DFT results

crystal & symmetry & theory & remark & bulk modulus [GPa] \\
\hline
SrMgZnGa2 & I-4m2 & HSE06 hybrid DFT & - & 47 \\
ordered Hf0.75Ti0.25As & No. 156 & PET-OMat-S (machine-learned potential) & - & 124 \\
Co3Ni2 & R-3m & MACE-MPA-0 (machine-learned potential) & - & 205 \\
Sn2Ni8Sb & No. 71 & PET-OMat-S (machine-learned potential) & - & 150 \\
ordered Mg0.75Hg0.25Se0.5Te0.5 & No. 38 & r2SCAN meta-GGA & - & 43 \\
ordered In0.75Al0.25Sb0.25As0.75 & No. 38 & PET-OMAD-S (machine-learned potential) & - & 53 \\
ordered Pd2PtAl0.5In0.5 & No. 139 & r2SCAN meta-GGA & - & 191 \\
Ni4Fe3Mn3 & No. 123 & MEAM (force field) & - & 166 \\
Ti2Zr5N7 & No. 139 & DFT (PBEsol) & - & 270 \\
SnZnCs2TeSe3 & No. 8 & HSE06 hybrid DFT & - & 18 \\
Ni5O8 & No. 12 & PET-OMat-S (machine-learned potential) & not the ground state & 113 \\
RhMg2Sr & No. 63 & DFT (PBEsol) & - & 42 \\
Sr3Zn6Ga3PbGe2 & Fmm2 & PET-OMAD-S (machine-learned potential) & - & 55 \\
Cu4Pd3AgHf4 & No. 107 & DFT (PBEsol) & - & 163 \\
SnHfTe2 & No. 99 & BEEF-vdW & - & 32 \\
GaMnLa3S7 & No. 173 & HSE06 hybrid DFT & not the ground state & 56 \\